Crystal & Space group & System & Theory & Remark & Result \\
\hline
Sc$_{2}$CI$_{2}$ & P$\bar{3}$m1 & - & DFT (LDA) & - & volume 21.8 Å³ per atom \\
SnMoS$_{4}$ & P2/m & - & LDA (VWN) & - & density of states within about 0.2 eV of the Fermi level 0.411 states/eV per atom \\
ordered Ba$_{0.5}$Sr$_{0.5}$LaNO & R3m & R3m configuration, 30% heteroatomic pairs & DFT-PBEsol & - & volume 18.8 Å³ per atom \\
C40 NbSi2 & P6222 & +3% biaxial strain in the (10-10) plane & rSCAN & - & density of states within about 0.2 eV of the Fermi level 0.387 states/eV per atom \\
inverse Heusler Mn$_{2}$CoSi & - & - & DFT (r2SCAN) & doubtful & volume 11.2 Å³ per atom \\
PbHOBr & P6$_{3}$mc & - & hybrid DFT (HSE06) & - & calculated smallest direct gap 3.996 eV; hole mass (harmonic mean over directions) 1.599 m_e \\
Nb$_{4}$RuCo$_{4}$Ni & P4/mmm & - & PET-OMat-S (machine-learned potential) & - & volume 14.2 Å³ per atom \\
Fe3Ir3Co8 & Cmmm & +1.5% uniaxial strain along [010] & DFT (r2SCAN) & doubtful & volume 12.0 Å³ per atom \\
Ca$_{3}$FeN$_{3}$ & Cmcm & - & PBEsol+DMFT & - & largest lasting moment of a d shell in the paramagnet 2.626 μB; largest instantaneous moment of a d shell 2.891 μB \\
MnPtNi2N & P4/mmm & spins parallel & WC & - & density of states within about 0.4 eV of the Fermi level 0.991 states/eV per atom; spin polarisation near the Fermi level -5.19 %; largest spin moment on one atom 3.076 μB \\
HfMn$_{3}$Ga$_{8}$ & P3m1 & - & DFT-PBEsol & - & energy of formation 0.12 eV per atom \\
indium selenide bromide & P2$_{1}$/m & - & rev-vdW-DF2 & - & volume 28.4 Å³ per atom \\